DFT results

Compound, Case, Functional, Remark, Result
GaN(0001) with 0.75 ML Cl (three per four top-layer Ga atoms), "one impact of a neutral 35 eV Ar atom, normal incidence, impact parameters 1.42 Å to Cl (1.8 Å above the surface) and 0.16 Å to Ga (0.1 Å below), slab at 0 K, depth measured from the topmost host atom, positive inward", r2SCAN molecular dynamics, "the total energy wasn't well conserved; one trajectory, not a mean", kinetic energy (KE) of the bombarding particle after 1 fs 35.03 eV; kinetic energy (KE) of the bombarding particle after 6 fs 34.96 eV; kinetic energy (KE) of the bombarding particle after 11 fs 34.19 eV; kinetic energy (KE) of the bombarding particle after 16.2 fs 30.82 eV; kinetic energy (KE) of the bombarding particle after 21.7 fs 24.32 eV; kinetic energy (KE) of the bombarding particle after 28 fs 20.82 eV
cyclo[CCCHCHCHCH] adsorbed on Ir(100), -, RPBE//rev-vdW-DF2, the same calculation in rev-vdW-DF2 missed its lab check, ΔE_form (ref. CH4(g) and H2(g)) 6.88 eV
Si(100)-(2×1) with a monolayer of hydrogen (one H on every dimerized Si), "reaction Si-H* + BMe3 → Si-BMe2* + CH4 (ligand exchange on a hydrogen-ended surface), 1.18 nm² supercell", r2SCAN+rVV10, "its k-points omit Γ, so the gap may be too wide", calculated thin-slab band gap including surface states before the reaction 1.69 eV; calculated band gap E_g of the thin slab with surface states at the transition-state geometry 1.69 eV; calculated electronic gap of the thin slab model with its surface states following the reaction and release of any volatile product 1.69 eV
amorphous indium gallium zinc oxide with an atomic ratio of In:Ga:Zn = 5:1:6, "O atom (neighbours Ga at 1.97 Å (which has 5 O), Zn at 2.01 Å (4 O), In at 2.19 Å (4 O), In at 2.27 Å (4 O); 2.77 Å from the defect) at an O vacancy with one H 3.5 Å away (charge 0; as H on metal; the missing O was bonded to 3 In; the metals nearest to the vacant site are In at 2.0 Å, In at 2.3 Å, In at 2.5 Å, In at 2.8 Å and Zn at 3.4 Å)", HSE06 on r2SCAN geometries, not checked against measurements; a learned potential made the glass; it may ionize in a larger cell; this form is never the stable one in HSE06, ¹⁷O isotropic hfcc -60.7 MHz; principal ¹⁷O HFCC (smallest in magnitude) -48.1 MHz; principal value of A(¹⁷O) with the second-largest magnitude -48.9 MHz; ¹⁷O hyperfine principal value (largest in magnitude) -85.0 MHz
cassiterite (SnO2), "vanadium interstitial defect, at the lowest point of the migration energy curve", PBEsol, not checked against measurements, defect relaxation volume in charge state +4 at E_F = E_VBM 11.2 Å3; defect relaxation volume in charge state +4 at E_F = E_CBM 45.6 Å3
N dangling bond (backed by two Si) with added H near the interface of Si3N4 on the polar faces of GaN, "4.6 Å into amorphous Si3N4 from interface 2 (N face, (000-1), of GaN)", r²SCAN, one site in one model; this method missed its lab check, "N–H interatomic distance, q = 0 1.017 Å; harmonic wavenumber of the N-H stretching vibration for charge state 0 3479 cm^-1; anharmonic ν(N-H), q = 0 3331 cm^-1; harmonic N–D stretching frequency, charge state 0 2542 cm^-1; anharmonic N-D stretching frequency, charge state 0 2463 cm^-1"
CH3CH2CH3* dissociation to CH3CH2CH2* + H* at the (111) surface of platinum, -, RPBE//rev-vdW-DF2, -, E_TS relative to the gas-phase reactant 1.17 eV
"Nd-substituted SrHfO3 perovskite (2 Nd replacing Sr, 1 Sr vacancy, 8-f.u. cell)", "most favorable arrangement found, cell and ions relaxed, space group Pm, pseudo-cubic axes with a ≤ b ≤ c, monodomain fixed-strain response at 0 K", PBEsol, the same calculation in r2SCAN+rVV10 missed its lab check, Tr(ε_static)/3 25.7; ε_s along a 28.1; zero-frequency dielectric constant for E ∥ b 25.1; c-axis static κ 23.8